{"formula": "Cu(hfac)2 adsorbed on Al-terminated θ-CuAl2(001) precovered with 1.6 CH3CH(CH2)CH3 per nm²", "case": "1.83 nm² cell, hfac: hexafluoroacetylacetonate", "xc": "rev-vdW-DF2", "remark": "the surface itself rearranges; an adsorbed state may be short-lived; it may split as it lands; the layer has a lower arrangement that the search missed", "d_max(O-C) within the adsorbate [Å]": 1.49, "longest C–C bond in the adsorbed species [Å]": 1.52, "d_max(C-F) within the adsorbate [Å]": 1.40}
{"formula": "BHOC(CH3)(CHC(CH3)(O)) surface species on Co(0001)", "xc": "rev-vdW-DF2", "d_max(O-C) within the adsorbate [Å]": 1.43, "longest C–C bond in the adsorbed species [Å]": 1.51}